Simulation summary

With hybrid DFT (HSE06), we obtain for a complex of Sr substituting for Hf and Ta substituting for Hf in ferroelectric orthorhombic hafnium(IV) oxide (charge -2, spin 1/2, about C1 symmetry, nucleus: O with 3 Hf at 2.12 to 2.28 Å and 1 Ta at 2.15 Å, 2.15 Å from the atom with the most spin) (remark: the electron may be partly the host's own) a smallest-magnitude principal value of the ¹⁷O hyperfine tensor of 4.37 MHz, an oxygen-17 hyperfine interaction tensor eigenvalue with the middle absolute value of -5.23 MHz, a ¹⁷O principal hyperfine coupling constant (largest in magnitude) of 5.52 MHz and an A_iso^core(¹⁷O) of 1.29 MHz.
Calculations on a complex of P substituting for Si and a Si-on-Hf antisite defect in hafnon (hafnium(IV) silicate) (charge 0, spin 1/2, about C1 symmetry, nucleus: O with 2 Si at 1.66 to 1.77 Å and 1 Hf at 2.29 Å, 1.77 Å from the atom with the most spin) with hybrid DFT (HSE06) yield a smallest-magnitude principal value of the ¹⁷O hyperfine tensor of -74.0 MHz, an oxygen-17 hyperfine interaction tensor eigenvalue with the middle absolute value of -74.6 MHz, a ¹⁷O principal hyperfine coupling constant (largest in magnitude) of -99.3 MHz and an A_iso^core(¹⁷O) of 5.26 MHz.
With hybrid DFT (HSE06), we obtain for a complex of Al substituting for Mg and the Mg vacancy in B1 magnesium monoxide (charge +1, spin 1, about C2v symmetry, nucleus: O with 5 Mg at 2.14 to 2.23 Å, with the most spin, mean of 2 alike) a smallest-magnitude principal value of the ¹⁷O hyperfine tensor of 35.8 MHz, an oxygen-17 hyperfine interaction tensor eigenvalue with the middle absolute value of 35.9 MHz, a ¹⁷O principal hyperfine coupling constant (largest in magnitude) of -142 MHz and an A_iso^core(¹⁷O) of 49.6 MHz.
Calculations on a complex of Mg substituting for Al and interstitial Cu in corundum (aluminum(III) oxide) (charge -1, spin 1/2, about C3 symmetry, nucleus: O with 4 Al at 1.85 to 1.98 Å, 3.39 Å from the atom with the most spin, mean of 3 alike) with hybrid DFT (HSE06) (remark: this charge is never the stable one) yield a smallest-magnitude principal value of the ¹⁷O hyperfine tensor of -5.83 MHz, an oxygen-17 hyperfine interaction tensor eigenvalue with the middle absolute value of -5.84 MHz, a ¹⁷O principal hyperfine coupling constant (largest in magnitude) of -7.20 MHz and an A_iso^core(¹⁷O) of -0.01 MHz.
Calculations on Ga on Zr's site next to Ti on Zr's site in monoclinic ZrO2 (P21/c) (charge 0, spin 1/2, about C1 symmetry, nucleus: O with 1 Ti at 2.08 Å and 3 Zr at 2.19 to 2.38 Å, 2.47 Å from the atom with the most spin) with hybrid DFT (HSE06) (remark: a lower, rearranged state exists) yield a smallest-magnitude principal value of the ¹⁷O hyperfine tensor of -9.51 MHz, an oxygen-17 hyperfine interaction tensor eigenvalue with the middle absolute value of -9.82 MHz, a ¹⁷O principal hyperfine coupling constant (largest in magnitude) of -46.6 MHz and an A_iso^core(¹⁷O) of 10.2 MHz.
Calculations on a complex of Fe substituting for Ga and Sn substituting for Ga in β-gallium sesquioxide (C2/m) (charge +1, spin 5/2, on the Ga site with 6 O at a mean 2.00 Å and the Ga site with 6 O at a mean 2.00 Å, about C1 symmetry, nucleus: O with 2 Ga at 1.89 to 2.13 Å, 1 Sn at 2.09 Å and 1 Fe at 2.10 Å, 2.1 Å from the atom with the most spin) with hybrid DFT (HSE06) yield a smallest-magnitude principal value of the ¹⁷O hyperfine tensor of -6.37 MHz, an oxygen-17 hyperfine interaction tensor eigenvalue with the middle absolute value of -6.46 MHz, a ¹⁷O principal hyperfine coupling constant (largest in magnitude) of -14.3 MHz and an A_iso^core(¹⁷O) of 1.81 MHz.
Calculations on a complex of Al substituting for Zr and Y substituting for Hf in hafnium zirconate (Pc) (polar orthorhombic phase, Hf and Zr in alternate (001) planes, charge -1, spin 1/2, about C1 symmetry, nucleus: O with 2 Zr at 2.02 to 2.26 Å and 1 Hf at 2.14 Å, 2.59 Å from the atom with the most spin) with hybrid DFT (HSE06) (remark: this charge is never the stable one) yield a smallest-magnitude principal value of the ¹⁷O hyperfine tensor of -1.72 MHz, an oxygen-17 hyperfine interaction tensor eigenvalue with the middle absolute value of -2.04 MHz, a ¹⁷O principal hyperfine coupling constant (largest in magnitude) of -39.6 MHz and an A_iso^core(¹⁷O) of 10.6 MHz.